Simulation summary

Formula	System	Functional	Remark	Activation energy for defect diffusion (charge +1, 100–400 °C) [eV]	log D_0 (base 10, D_0 in cm²/s) from the Arrhenius relation D = D_0 exp(-E_a/kT), q = +1, 100 to 400 °C
a-InGaZnO4:H_i	168-atom cell, configuration 8	r2SCAN + transition-state theory	a learned potential made the glass; the activation energy is too high, to judge by measurements; corrected for the glass's own relaxation	1.22	-2.5